Formula, Symmetry, System, Functional, Remark, Result
monoclinic hafnium(IV) oxide, P2_1/c, "Hf-site Nb adjacent to an O interstitial, charge -2, spin 1/2, about C1 symmetry, nucleus: O with 2 Hf at 2.02 to 2.10 Å and 1 Nb at 2.05 Å, 2.05 Å from the atom with the most spin", HSE06, -, isotropic ¹⁷O hyperfine coupling a 2.90 MHz; axial ¹⁷O hyperfine coupling b (A∥ = a + 2b) -4.53 MHz; quadrupole coupling eQVzz/h of ¹⁷O -1.87 MHz; field-gradient asymmetry η 0.81; net spin on the atom (in its Voronoi cell) 0.038 electrons; net p spin on the atom (in its PAW sphere) 0.010 electrons
alpha-Al2O3, R-3c, "Os on Al's site, charge -2, spin 1/2, about C1 symmetry, nucleus: O with 4 Al at 1.84 to 2.05 Å, 4.78 Å from the atom with the most spin", r2SCAN on HSE06 geometries, this charge is never the stable one; in a test radical the isotropic part was over 25% off the all-electron value, isotropic ¹⁷O hyperfine coupling a -13.6 MHz; axial ¹⁷O hyperfine coupling b (A∥ = a + 2b) -1.26 MHz